Calculated properties

Within r2SCAN, CrIrSi2 (P21/m) is found to have a net spin moment of 0.0 Bohr magnetons per atom.
Within r2SCAN, Ta2MnFe3 (No. 166) is found to have a net spin moment of 1.3 Bohr magnetons per atom.
Ti2ON2 (P1) was studied in HSE06, where its net spin moment equals 0.0 Bohr magnetons per atom.
C-type lutetium disilicate was studied in r2SCAN, where its net spin moment equals 0.0 Bohr magnetons per atom.
Within r2SCAN+rVV10, orthorhombic MgGeN2 (Pna21) is found to have a net spin moment of 0.0 Bohr magnetons per atom.
Ag3(HSeO4)(SeO4) (Cc) was studied in r2SCAN, where its net spin moment equals 0.0 Bohr magnetons per atom.
La2Co2S5 (No. 12) was studied in r2SCAN+rVV10, where its net spin moment equals 0.0 Bohr magnetons per atom.
Ba2BiAlO6 (No. 225) was studied in r2SCAN, where its net spin moment equals 0.0 Bohr magnetons per atom.